monoclinic CdZn3Se3Te (Cm) | PET-OMAD-S (machine-learned potential) | E_form: -0.54 eV per atom
rhombohedral RbSr2O6I (R-3) | r2SCAN | mean clamped-ion dielectric constant: 3.043 | orientationally averaged refractive index in the long-wavelength limit: 1.744 | refractive index difference ne − no: 0.013